Computed values

[ωB97M-V/SMD//B3LYP-D4] aqueous oxidation of the Si-Si bond of SiH2(NH2)-SiH3 (a cluster model of silicon-rich nitride) by peracetic acid, 3 further explicit waters, etchant at 1 mol/L, multistep oxidation (remark: this method missed its lab check; probably overstates the barrier, as another protonated group would leave first): gas-phase electronic energy component of the Gibbs free energy of activation at 25 °C = 24.8 kJ mol⁻¹, continuum solvation correction ΔΔG_solv to the free-energy barrier at 25 °C = 23.4 kJ mol⁻¹, ΔZPVE term in ΔG‡ (25 °C) = -3.7 kJ mol⁻¹, thermal enthalpy part of the Gibbs energy barrier at 25 °C = -0.6 kJ mol⁻¹, activation entropy term −TΔS‡ at 25 °C = 1.2 kJ mol⁻¹
[r²SCAN] a-In–Ga–Zn–O with cation ratio In:Ga:Zn = 3:1:2, O atom (bonded to 3 In and 1 Ga; to 2 In and 1 Ga without the defect; 2.79 Å from the defect) at interstitial H (charge -1; as a hydroxyl; nearest metals Ga at 2.3 Å, Zn at 2.5 Å, In at 2.6 Å, In at 2.8 Å and Zn at 2.8 Å) (remark: such values missed their lab check; a learned potential made the glass; it may ionize in a larger cell; metals trap two of the electrons, and in HSE06 such forms are almost never as stable as charge +1): ¹⁷O quadrupole coupling C_Q (eQV_zz/h) = -3.01 MHz, η (EFG) = 0.54
[r²SCAN+rVV10] Si(100)-(2×1):H (one H per dimer atom), reaction Si-H* + SiH2(NHtBu)2 → Si-NHtBu* + SiH3(NHtBu) (ligand's swap with surface hydrogen), 1.18 nm² cell (remark: its k-points omit Γ, so the gap may be too wide): E_LUMO − E_vac of the slab after reaction, with any gaseous byproduct removed = -3.16 eV
[r²SCAN] MgZnO₂ (Pmc2₁) with 6.25% Ce substitution for Zn (1.3×10²¹ cm⁻³), ordered alloy, periodic array of neutral dopants, at the undoped r2SCAN lattice, no spin-orbit coupling (remark: not checked against measurements; dopant states pin the Fermi level, so the carrier count is an estimate): supercell magnetic moment per dopant atom = 1.01 μB, site-projected magnetic moment of Ce = 0.89 μB, magnetic moment μ_NN on the neighbors of Ce = -0.03 μB
[HSE06] 2H-MoS2 (P63/mmc), C on S's site next to Re on Mo's site, 2H polytype, at the measured lattice, charge -1, Cs symmetry, local vibrational mode: the 2nd highest of 3: ω_harm = 606 1/cm
[r²SCAN+rVV10//rev-vdW-DF2] the reaction Mo(C6H6)(CO)3* → Mo(C6H6)(CO)2* + CO* on Mo(110) precovered with 9.1 CO per nm², 1.75 nm² cell (remark: the same calculation in rev-vdW-DF2 missed its lab check on clean surfaces' barriers; the barrier may be too high, as the path starts above the reactants' lowest state): transition-state energy relative to the adsorbed reactant = 1.84 eV, coverage-induced shift of the transition-state energy from its clean-surface value, both relative to the gas phase = 1.88 eV
[PBEsol] Nb diffusion in bulk hcp Ru (remark: the same calculation in r2SCAN missed its lab check): activation energy for migration of the Nb–vacancy pair on Ru sites = 2.44 eV
[HISS] diamond (C), N interstitial (Nᵢ), net spin 1 μB at charge 0 and 0 μB at charge -1 (remark: such values missed their lab check): reorganisation energy λ for q = 0, starting at the q = -1 equilibrium geometry = 0.06 eV, mean number of phonons emitted (Huang–Rhys factor) on relaxing in charge state 0 from the charge -1 geometry = 0.64, effective vibrational energy ħΩ of the charge 0 state along the 0/-1 configuration coordinate = 95 meV, reorganisation energy λ for q = -1, starting at the q = 0 equilibrium geometry = 0.06 eV, mean number of phonons emitted (Huang–Rhys factor) on relaxing in charge state -1 from the charge 0 geometry = 0.64, effective vibrational energy ħΩ of the charge -1 state along the 0/-1 configuration coordinate = 94 meV
[PBEsol] hydroxyl-covered monoclinic HfO₂(001) with 7.6 bridged OH groups per nm², band of the antisymmetric Hf-O stretch of O bonded to three Hf (the 2nd highest in wavenumber of 3 such; one mode per cell) at the reacting site before the step O-H* + (O)2HfCl2* → (O)3HfCl* + HCl (earlier: HfCl4 binds at O-H and loses Cl as HCl, then the grafted group loses Cl as HCl to another O-H; one surface proton had also moved), 1.1 nm² cell (remark: such values missed their lab check in r2SCAN+rVV10): harmonic vibrational wavenumber ν̃ = 630 1/cm
[r²SCAN+rVV10] HF-covered rutile GeO₂(110) (0.9 HF/nm², initially bare), 1.07 nm² cell (remark: sensitive to the slab's thickness): ΔV_vac relative to the unmodified surface, referenced to the bulk-like potential in the slab interior = -0.10 eV
[optB88-vdW//rev-vdW-DF2] reaction dmap* → CH3N(CH2)CH2CH(CH3)O* + H* on Al/Cu-terminated θ-CuAl2(101), dmap: 1-dimethylamino-2-propoxide (remark: the same calculation in rev-vdW-DF2 missed its lab check): transition-state energy relative to the adsorbed reactant = 1.79 eV
[r²SCAN on r²SCAN+rVV10 geometries] bare C54-TiSi2(001), N atom (bonded to H, C and Si) of intact adsorbed SiH2(NHtBu)2, coverage 0.64 per nm² (remark: the thin slab distorts; the surface is metastable, as it has a lower form; at best metastable, as a reacted form is lower): Bader charge on N in the ground state = -1.53 e, Bader charge on core-ionised N, counting the hole's positive charge = -1.36 e, Bader electrons gained by the adsorbate upon core-hole creation (overestimates the charge transfer) = 0.66
[r²SCAN+rVV10] AlN with dual cation substitution by Zn (8.33%) and Ti (8.33%) in the layered-hexagonal (h-BN-type) phase, layers held planar, clamped to the wurtzite phase's (0001) plane at -3% biaxial strain, one quasi-random Al40Zn4Ti4N48 cell: effective coordination number (ECN) of N = 3.2, d_mean(N), bond length = 1.776 angstrom
[rev-vdW-DF2] CHC(CF₃)O* + O* → CC(CF₃)O* + OH* step on the (100) surface of Rh (remark: this method missed its lab check): reaction barrier referenced to the separately adsorbed reactants = 0.85 eV
[r²SCAN] amorphous In-Ga oxide (In:Ga = 3:1), O atom (bonded to 4 In; 3.44 Å from the defect) at an O vacancy (charge 0; the missing O was bonded to 3 In and 1 Ga; nearest metals In at 1.8 Å, In at 2.0 Å, Ga at 2.1 Å, In at 2.7 Å and Ga at 3.7 Å) (remark: not checked against measurements; a learned potential made the glass; it may ionize in a larger cell; with the core hole its sign may differ): O 1s XPS binding energy shift (initial-state approximation) referenced to the mean of all O sites in the defect-free film = 0.08 eV, O 1s BE shift (initial state only, same atom, defective minus pristine) = -0.06 eV
[PBE0-D3(BJ)//ωB97X-D3(BJ)] gas-phase dissociative ionization e⁻ + Ru(NH2)(hfac)(CO)2 → Ru(NH2)(hfac)(CO) + CO⁺ + 2 e⁻, hfac: hexafluoroacetylacetonato (remark: not checked against measurements; a ground state's spin is unsure): minimum energy thermochemically required for the reaction at 0 K = 15.56 eV
[rev-vdW-DF2 on r²SCAN+rVV10 geometries] La₂Si₂O₇ glass, reaction Si-O + HCl → Si-Cl + H-O of one molecule with one Si-O bond, at one 1.61 Å bond picked for a low transition state, with the attacked Si bonded to 4 O, and the leaving O to 1 Si and 2 La at angles of 99° and 109° to the bond (remark: the same calculation in r2SCAN+rVV10 missed its lab check on reaction energies; a learned potential made the glass; other bonds change too; the search is unsure in glasses with a metal; the molecule falls apart with no barrier; the attacked bond doesn't fully break; includes a lasting rearrangement of the glass): product-state energy with the free molecule plus empty glass as the zero of energy (negative = more stable) = 0.29 eV
[r²SCAN] SiO₂/Si₀.₇₅Ge₀.₂₅(001) interface with the Si₀.₇₅Ge₀.₂₅ strained to Si, Si dangling bond (backed by two Si and one Ge, a centre of the Pb family) with added F near the interface, 0.9 Å into the Si0.75Ge0.25 from interface 1 (remark: one site in one model; the site was built around H, so may be tight; a lower structure may be missing; not checked against measurements): E_b (>0 bound) vs. interstitial F at 8.4 Å in Si₀.₇₅Ge₀.₂₅, E_F = E_VBM(Si₀.₇₅Ge₀.₂₅) = 2.73 eV, dissociation energy to interstitial F 8.4 Å inside the Si₀.₇₅Ge₀.₂₅, Fermi level at the middle of the Si₀.₇₅Ge₀.₂₅ band gap = 3.01 eV, energy gained by moving F from an interstitial site 8.4 Å into Si₀.₇₅Ge₀.₂₅ to the bound site, E_F at the conduction-band edge of Si₀.₇₅Ge₀.₂₅ = 2.60 eV
[harmonic transition-state theory on r²SCAN+rVV10//rev-vdW-DF2] reaction HfCpCl* → HfCl* + (Cp)* on Si-terminated HfSi(210) (axes b < c < a) (remark: the same calculation in rev-vdW-DF2 missed its lab check on barriers; a much lower path may exist): 200 °C forward rate constant, log10(k/s⁻¹) = -10.7, 300 °C forward rate constant, log10(k/s⁻¹) = -6.4, 400 °C forward rate constant, log10(k/s⁻¹) = -3.4, 300 °C reverse rate constant per site at unit coverages, log10(k/s⁻¹) = 9.0
[optB88-vdW//rev-vdW-DF2] step from cyclo[CCCH₂CH₂CHCHCH₂CH₂]* and O* (initial state) to cyclo[CCCH₂CH₂CCHCH₂CH₂]* and OH* (final state) on the Ir(100) facet (remark: not checked against measurements): ΔE of reaction with adsorbates at infinite separation = -0.46 eV
[rev-vdW-DF2] amorphous Si₃N₄ surface terminated with 4.3 NH₂ and 4.3 NH groups per nm², band of the symmetric N-H stretch of weakly hydrogen-bonded NH2 bonded to Hf and Si (mixed with the symmetric N-H stretch of weakly hydrogen-bonded NH2 bonded to Si; one mode per cell) at the reacting site after the step N-H* + HfCl4 → N-HfCl3* + HCl, 1.2 nm² cell (remark: not checked against measurements; one small patch, and a learned potential made the glass; the product may have lower forms): IR intensity per cell with the field normal to the surface = 1.1 km/mol
[HSE06] cubic MgO (Fm-3m), Na–Al complex (Na_Mg–Al_Mg), in its lowest form at each charge (remark: not checked against measurements): ΔE_f (q = 0) at a hydrostatic volume change ΔV/V_0 = -1.5% = 9 meV, ΔE_f (q = 0) at a hydrostatic volume change ΔV/V_0 = +1.5% = -10 meV, change in defect formation energy at -2% biaxial strain in the (001) plane, most favorable orientation, charge state 0 = -1 meV, change in defect formation energy at +2% biaxial strain in the (001) plane, most favorable orientation, charge state 0 = -30 meV, ΔE_form (-1% strain, uniaxial stress ∥ [110], q = 0, most stable orientation) = -10 meV, ΔE_form (+1% strain, uniaxial stress ∥ [110], q = 0, most stable orientation) = -15 meV
[r²SCAN] Bi atom inserted into amorphous La₂O₃, charge +1, mean over cells (remark: not checked against measurements; a learned potential made the glass; a lower path may be missing; a saddle is unconfirmed; the glass settles at the lowest site, which raises the barrier): migration barrier over 10 Å from the lowest-energy site = 6.67 eV
[r²SCAN] orthorhombic IrSi (Pnma), Zn-for-Si substitution (Zn_Si) (remark: not checked against measurements): defect formation energy of dissolved Zn, chemical potentials fixed by bulk Zn and bulk Si = 1.64 eV